Simulation summary

Formula & Space group & Theory & Result \\
\hline
Li2PdSb & F-43m & r²SCAN & phonon-limited resistivity at 300 K along the best direction in r2SCAN 14.23 μΩ cm \\
LuRh & Pm-3m & r²SCAN & phonon-limited resistivity at 300 K along the best direction in r2SCAN 3.53 μΩ cm; ratio of the highest to the lowest resistivity by direction in r2SCAN 1; phonon-limited resistivity at 77 K by Ziman's formula in r2SCAN 0.71 μΩ cm; rise of the phonon-limited resistivity with temperature at 300 K in r2SCAN 0.35 % per K; Drude lifetime of the electrons at 300 K 55.8 fs; plasma energy in r2SCAN 4.99 eV \\
Y2AsTe & P6_3/mmc & r²SCAN & phonon-limited resistivity at 300 K along the best direction in r2SCAN 19.56 μΩ cm; ratio of the highest to the lowest resistivity by direction in r2SCAN 8.15; phonon-limited resistivity at 77 K by Ziman's formula in r2SCAN 4.45 μΩ cm; rise of the phonon-limited resistivity with temperature at 300 K in r2SCAN 0.36 % per K; Drude lifetime of the electrons at 300 K in r2SCAN 14.9 fs; plasma energy in r2SCAN 3.45 eV \\
LaPd3 & I4/mmm & r²SCAN & phonon-limited resistivity at 300 K along the best direction in r2SCAN 28.07 μΩ cm; ratio of the highest to the lowest resistivity by direction in r2SCAN 1.35; phonon-limited resistivity at 77 K by Ziman's formula in r2SCAN 7.23 μΩ cm; rise of the phonon-limited resistivity with temperature at 300 K in r2SCAN 0.34 % per K; Drude lifetime of the electrons at 300 K in r2SCAN 8.3 fs; plasma energy in r2SCAN 4.18 eV \\
Li2PdH2 & I4/mmm & r²SCAN & phonon-limited resistivity at 300 K along the best direction in r2SCAN 7.42 μΩ cm; ratio of the highest to the lowest resistivity by direction in r2SCAN 18.30; phonon-limited resistivity at 77 K by Ziman's formula in r2SCAN 0.79 μΩ cm; rise of the phonon-limited resistivity with temperature at 300 K in r2SCAN 0.559 % per K; Drude lifetime of the electrons at 300 K in r2SCAN 42.7 fs; plasma energy in r2SCAN 3.25 eV \\
TiS & P63/mmc & r²SCAN & phonon-limited resistivity at 300 K along the best direction in r2SCAN 45.50 μΩ cm \\
RbIn4 & I4/mmm & r²SCAN & phonon-limited resistivity at 300 K along the best direction in r2SCAN 17.59 μΩ cm \\
LaNiSi3 & I4mm & r²SCAN & phonon-limited resistivity at 300 K along the best direction in r2SCAN 11.37 μΩ cm; ratio of the highest to the lowest resistivity by direction in r2SCAN 3.86; phonon-limited resistivity at 77 K by Ziman's formula in r2SCAN 1.70 μΩ cm; rise of the phonon-limited resistivity with temperature at 300 K in r2SCAN 0.392 % per K; Drude lifetime of the electrons at 300 K in r2SCAN 15.7 fs; plasma energy in r2SCAN 4.55 eV \\
LiMg2Ag & Fm-3m & r²SCAN & phonon-limited resistivity at 300 K along the best direction in r2SCAN 4.75 μΩ cm; ratio of the highest to the lowest resistivity by direction in r2SCAN 1; phonon-limited resistivity at 77 K by Ziman's formula 0.65 μΩ cm; rise of the phonon-limited resistivity with temperature at 300 K in r2SCAN 0.38 % per K; Drude lifetime of the electrons at 300 K in r2SCAN 17.4 fs; plasma energy in r2SCAN 7.68 eV \\
Sc2O & I4_1/amd & r²SCAN & phonon-limited resistivity at 300 K along the best direction in r2SCAN 40.09 μΩ cm \\
PdHg4 & Im-3m & r²SCAN & phonon-limited resistivity at 300 K along the best direction in r2SCAN 25.85 μΩ cm; ratio of the highest to the lowest resistivity by direction in r2SCAN 1; phonon-limited resistivity at 77 K by Ziman's formula 6.23 μΩ cm; rise of the phonon-limited resistivity with temperature at 300 K in r2SCAN 0.337 % per K; Drude lifetime of the electrons at 300 K in r2SCAN 11.0 fs; plasma energy in r2SCAN 4.14 eV \\
LaGa2Al2 & I4/mmm & r²SCAN & phonon-limited resistivity at 300 K along the best direction in r2SCAN 15.92 μΩ cm; ratio of the highest to the lowest resistivity by direction in r2SCAN 1.55; phonon-limited resistivity at 77 K by Ziman's formula 3.44 μΩ cm; rise of the phonon-limited resistivity with temperature at 300 K in r2SCAN 0.362 % per K; Drude lifetime of the electrons at 300 K in r2SCAN 8.4 fs; plasma energy in r2SCAN 5.28 eV \\